Computed values

Task: estimate the PBE result for Cuᵢ× in AlGaN₂ (P3m1) (32-atom simulation cell, +2% equibiaxial strain parallel to (0001)).
Answer: maximum atomic displacement in the host lattice 0.126 Å

Task: estimate the PBEsol result for Fᵢ× in Si₆Ge₅Sn (P3m1) (36-atom simulation cell).
Answer: maximum atomic displacement in the host lattice 0.059 Å

Task: estimate the LDA result for Bᵢ× in NbTaCN (R3m) (28-atom simulation cell).
Answer: maximum atomic displacement in the host lattice 1.438 Å

Task: estimate the r²SCAN result for a neutral Pt interstitial in PtPdGeSi (Pmc21) (32-atom cell).
Answer: maximum atomic displacement in the host lattice 0.368 Å

Q: What does PBEsol give for a neutral Li interstitial in MgGeN2 (P3m1) (under -2.25% of biaxial strain in the (0001) plane (on the ordered crystal's own axes), 36-atom cell)?
A: The maximum atomic displacement in the host lattice is 0.202 Å.

Q: What does r²SCAN give for a neutral O vacancy in HfO2 (P42/nmc) (24-atom cell)?
A: The maximum atomic displacement in the host lattice is 0.075 Å.

Q: What does PBEsol give for Gaᵢ× in AlGa₂PAs₂ (Pm) (24-atom simulation cell)?
A: The maximum atomic displacement in the host lattice is 0.173 Å.

Task: estimate the PBE result for Pdᵢ× in palladium (27-atom simulation cell).
Answer: maximum atomic displacement in the host lattice 0.376 Å

Task: estimate the PBE result for Pdᵢ× in PdLiO₆Cl (P312) (27-atom simulation cell).
Answer: maximum atomic displacement in the host lattice 0.520 Å

Q: What does PBE give for Nbᵢ× in Nb₂YLaO₈ (C2) (24-atom simulation cell)?
A: The maximum atomic displacement in the host lattice is 0.276 Å.

Task: estimate the PBE result for Oᵢ× in B₂AsSb (P4̄m2) (32-atom simulation cell).
Answer: maximum atomic displacement in the host lattice 0.483 Å

Task: estimate the PBEsol result for Oᵢ× in δ-molybdenum mononitride (P6₃mc) (32-atom simulation cell).
Answer: maximum atomic displacement in the host lattice 0.328 Å

Q: What does PBEsol give for Fᵢ× in hexagonal germanium dioxide (27-atom simulation cell)?
A: The maximum atomic displacement in the host lattice is 0.850 Å.

Q: What does r²SCAN give for Hᵢ× in Sr₃BaF₈ (Pm3̄m) (24-atom simulation cell)?
A: The maximum atomic displacement in the host lattice is 0.014 Å.

Q: What does PBEsol give for Fᵢ× in GaCrO₃ (R32) (40-atom simulation cell)?
A: The maximum atomic displacement in the host lattice is 0.234 Å.

Q: What does PBE give for Inᵢ× in In₂BAs₃ (P3m1) ((0001) biaxial strain ε = +3% (indexed on the ordered crystal's axes), 24 atoms per cell)?
A: The maximum atomic displacement in the host lattice is 0.387 Å.

Task: estimate the PBE result for Sᵢ× in Hg₂Cd₄S₅Te (P1) (24-atom simulation cell).
Answer: maximum atomic displacement in the host lattice 1.124 Å

Task: estimate the PBEsol result for Liᵢ× in potassium niobate (Pm) (30-atom simulation cell) (remark: doubtful: a reported test of magnetic order or of stability may not show what is said of it).
Answer: maximum atomic displacement in the host lattice 0.335 Å

Q: What does PBEsol give for a neutral Ga interstitial in InGaSb2 (P3m1) (36-atom cell)?
A: The maximum atomic displacement in the host lattice is 2.793 Å.

Task: estimate the PBE result for Vac_Ru× (site 2 of 2) in Ru₄Ge₃C (R3) (32-atom simulation cell).
Answer: maximum atomic displacement in the host lattice 0.420 Å

Task: estimate the PBEsol result for Seᵢ× in Zn₆S₄SeTe (P3m1) (36-atom simulation cell).
Answer: maximum atomic displacement in the host lattice 1.512 Å

Q: What does PBE give for Nᵢ× in alpha-iron (32-atom simulation cell)?
A: The maximum atomic displacement in the host lattice is 0.333 Å.

Q: What does PBE give for a neutral Zn-on-V antisite in ZnV2O6 (C2) (36-atom cell)?
A: The maximum atomic displacement in the host lattice is 0.604 Å.

Q: What does PBE give for Cdᵢ× in cadmium oxide (F4̄3m) (32-atom simulation cell)?
A: The maximum atomic displacement in the host lattice is 0.246 Å.